ordered Sn0.125Si0.875C (space group Pm), +4.5% shear strain between [010] and [001] by HSE06@PBE → computed band gap E_g 2.3 eV